Calculated properties

CsRbNaAlH6 [F-43m, No. 216]; DFT-PBEsol; average electron effective mass: 0.38 m_e
Ti-W-Co-Pt compound TiWCoPt [Pmmm, No. 47]; HSEsol; N(E) within ~0.4 eV of EF: 0.611 states/eV per atom
calcium titanium platinum germanide CaTiPt2Ge [I-4m2, No. 119]; revTPSS; formation energy per atom: -0.77 eV atom⁻¹
CdBeZn2S4 [P3m1], +2.25% shear strain between [1-100] and [0001]; DFT-r2SCAN (remark: without LO-TO splitting); highest Γ-point phonon frequency: 590 cm^-1